Simulation summary

Calculations on Cu4 S1 Se1 Te2 (#121) with DFT (r2SCAN) yield an absorption of a small sphere in water (400 to 700 nm) of 53 μm²/μm³ and an absorption of a small sphere in water (700 to 1350 nm) of 3.9 μm²/μm³.

With r2SCAN+U, we obtain for Bi4 Mn6 O19 (#197) a states at the Fermi level of 0.36 per eV per atom.

Calculations on As1 O3 Sc1 (#160) with DFT (r2SCAN) yield a volume of 15 Å³/atom.

With DFT (r2SCAN), we obtain for Ga1 Se8 Ta2 V2 (#44) a field gradient Vzz (Ga) of -1.55 ×10²¹ V/m², a field gradient's asymmetry (Ga) of 0.75, a quadrupole coupling size (Ga) of 6.39 MHz, a highest NQR line (Ga) of 3.48 MHz, a field gradient Vzz (Ta) of 5.66 ×10²¹ V/m² and a field gradient's asymmetry (Ta) of 0.77.

Calculations on SmPS4 (I41/acd) with DFT (r2SCAN) yield an electron mass (in the ab plane) of 2.2 m_e and an electron mass (along c) of 1.6 m_e.

Calculations on Bi2 Fe1 La4 (#139) with r2SCAN+rVV10 yield a colour CIELAB (L*) of 70, a colour CIELAB (a*) of 2, a colour CIELAB (b*) of -4 and a colour CIELAB (C*) of 4.

With DFT (r2SCAN), we obtain for Ca2NiPd3 (R-3m) a states at the Fermi level of 0.61 per eV per atom.

With hybrid DFT (HSE06), we obtain for C14H8O2N2Br2 (#2) a theoretical band gap of 1.5 eV.